1. cubic lead(II) zirconate [#221]: PET-OMat-S (machine-learned potential) K0 155 GPa; vs expt.: PbZrO3 (orthorhombic (I), Pbam): bulk modulus 154 GPa (Birch-Murnaghan fit with K' fixed at 4, high-pressure X-ray diffraction)
2. AuGaPAs [#25]: PET-OMat-S (machine-learned potential) K0 68 GPa
3. CoNi4Cu5 [#187]: PET-OMat-S (machine-learned potential) K0 176 GPa
4. zincblende aluminium arsenide: GFN1-xTB (tight binding) K0 67 GPa; vs expt.: bulk modulus 77 GPa (zincblende)
5. YPbPS [#123]: SevenNet-0 (machine-learned potential) K0 71 GPa
6. 4H-carborundum: EDIP (force field) K0 226 GPa; vs expt.: bulk modulus 220 GPa (4H, 300 K)
7. SmLaRh2Ni2 [#44]: PET-OMat-S (machine-learned potential) K0 117 GPa
8. K4CuP2 [#166]: PET-OMat-S (machine-learned potential) K0 17 GPa